First-principles data

formula & symmetry & case & method & remark & ¹⁴N HFC principal value A$_{ii}$ (lowest in magnitude) [MHz] & ¹⁴N A-tensor eigenvalue of intermediate magnitude [MHz] & A(¹⁴N) principal value (largest in magnitude) [MHz] & core-polarization contribution to the ¹⁴N isotropic hyperfine coupling constant [MHz] \\
\hline
sinoite (N$_{2}$OSi$_{2}$) & - & cobalt replacing silicon, charge -2, spin 3/2, about C1 symmetry, nucleus: N with 2 Si at 1.65 Å and 1 Co at 1.96 Å, 1.96 Å from the atom with the most spin, the higher in isotropic coupling's size of 2 such & HSE06 hybrid DFT & - & 3.97 & 4.51 & 6.75 & -0.63 \\
hexagonal BN & - & carbon replacing boron next to a missing nitrogen atom, at the measured lattice, charge +1, spin 1/2, about C2v symmetry, nucleus: N with 3 B at 1.42 to 1.45 Å, 4.03 Å from the atom with the most spin, mean of 2 alike & HSE06 hybrid DFT & - & 8.78 & 9.38 & 13.6 & -0.85 \\
wurtzite GaN & P63mc & Mn on Ga's site next to interstitial N, charge 0, spin 5/2, about C1 symmetry, nucleus: N with 1 N at 1.30 Å, 2 Ga at 1.96 to 1.98 Å and 1 Mn at 2.01 Å, part of the defect, 2.01 Å from the atom with the most spin & HSE06 hybrid DFT & a state with opposed spins is lower; not HSE06's ground state & -0.96 & -4.62 & 6.06 & -0.97 \\
AlN & - & germanium replacing aluminum next to titanium replacing aluminum, charge +1, spin 1/2, about Cs symmetry, nucleus: N with 3 Al at 1.85 to 1.89 Å and 1 Ti at 2.03 Å, 2.03 Å from the atom with the most spin & HSE06 hybrid DFT & - & 1.05 & -3.15 & -3.65 & -0.59 \\